DFT results

Formula & Symmetry & Case & Method & Result \\
\hline
Al1 Cl3 & P2$_1$/c, No. 14 & at 8 GPa & DD-r²SCANH & calculated lowest direct bandgap 6.851 eV \\
Li2 O7 Si3 & Pbcm, No. 57 & - & DD-r²SCANH & calculated lowest direct bandgap 9.902 eV \\
CdC2N2S2 & C2/c & - & HSE06 & calculated lowest direct bandgap 3.871 eV; m$_h$* (harmonic average over directions) 1.679 m₀ \\
CsKI2O6 & Pm & - & DD-RSH-CAM & calculated lowest direct bandgap 5.753 eV \\